Computed values

[DFT (r2SCAN)] Y2AgCuO4 (Pmm2): largest atomic moment = 0.48 μB, magnetisation = 0.00 T, size of the spin polarisation at Fermi level = 0.00 %, lead of parallel spins over the best other order = -47 meV per magnetic atom
[DFT (r2SCAN)] GdV (P21/c) (remark: the magnetic order is undecided): largest atomic moment = 7.70 μB, magnetisation = 1.69 T, size of the spin polarisation at Fermi level = 12 %
[DFT (r2SCAN)] CdCoS2 (R3m): largest atomic moment = 2.35 μB, magnetisation = 0.00 T, lead of parallel spins over the best other order = -82 meV per magnetic atom
[r2SCAN+U] SrNiIn2O5 (C2/m): largest atomic moment = 1.66 μB, magnetisation = 0.00 T, lead of parallel spins over the best other order = -31.5 meV per magnetic atom
[r2SCAN+U] MnFeVO5 (Cmc21): largest atomic moment = 3.93 μB, magnetisation = 0.00 T, lead of parallel spins over the best other order = -111 meV per magnetic atom
[DFT (r2SCAN)] AgMg2F6 (P42/mnm): largest atomic moment = 0.60 μB, magnetisation = 0.00 T, lead of parallel spins over the best other order = -13 meV per magnetic atom
[DFT-PBEsol] Co2PdPtGe2 (Amm2): largest atomic moment = 1.05 μB, magnetisation = 0.00 T, size of the spin polarisation at Fermi level = 0.00 %, lead of parallel spins over the best other order = -15 meV per magnetic atom
[DFT (r2SCAN)] Sc5C2 (P-3m1) (remark: the magnetic order is undecided): largest atomic moment = 0.44 μB, magnetisation = 0.08 T, size of the spin polarisation at Fermi level = 31 %, lead of parallel spins over the best other order = 0.0 meV per magnetic atom
[hybrid DFT (HSE06)] Nb2V4O9 (Cc) (remark: the magnetic order is undecided): largest atomic moment = 2.06 μB, magnetisation = 0.00 T, lead of parallel spins over the best other order = -219 meV per magnetic atom
[DFT (r2SCAN)] ScTi6Mn8AlH2 (P4/mmm): largest atomic moment = 3.06 μB, magnetisation = 0.68 T, size of the spin polarisation at Fermi level = 43 %
[DFT (r2SCAN)] Sr2LaO3 (P-6m2): largest atomic moment = 0.25 μB, magnetisation = 0.00 T, lead of parallel spins over the best other order = -6 meV per magnetic atom
[r2SCAN+rVV10] Bi2Zn2Mn3In4Te8 (P-3m1): largest atomic moment = 4.46 μB, magnetisation = 0.00 T, size of the spin polarisation at Fermi level = 0.00 %, lead of parallel spins over the best other order = -65 meV per magnetic atom
[hybrid DFT (HSE06)] Cu4VO4 (P21/m): largest atomic moment = 1.53 μB, magnetisation = 0.00 T, lead of parallel spins over the best other order = -32 meV per magnetic atom
[DFT (r2SCAN)] ScV2Pd4Sb4 (I-42m): largest atomic moment = 1.97 μB, magnetisation = 0.00 T, size of the spin polarisation at Fermi level = 0.00 %, lead of parallel spins over the best other order = -113 meV per magnetic atom
[DFT (r2SCAN)] YZrIrO6 (Pca21): largest atomic moment = 0.57 μB, magnetisation = 0.00 T, lead of parallel spins over the best other order = -75 meV per magnetic atom
[r2SCAN+rVV10] VSb2Se7 (C2/m) (remark: the magnetic order is undecided): largest atomic moment = 1.66 μB, magnetisation = 0.00 T, size of the spin polarisation at Fermi level = 0.00 %